We ran PBEsol on HSE06 geometries on N on O's site next to Y on Hf's site in HfZrO4 in Pc (polar orthorhombic phase, Hf and Zr in alternate (001) planes, charge +3, spin 1/2, on the O site with 2 Hf and 1 Zr at a mean 2.11 Å, about C1 symmetry, nucleus: O with 2 Zr at 2.02 to 2.20 Å and 1 Hf at 2.13 Å, 3.25 Å from the atom with the most spin) and found that its ¹⁷O isotropic hyperfine coupling constant is -3.00 MHz, its ¹⁷O dipolar hyperfine coupling T (A∥ = a_iso + 2T) is -2.30 MHz, its ¹⁷O quadrupole coupling constant is 1.31 MHz and its net spin within the atom's Voronoi cell is 0.013 electrons.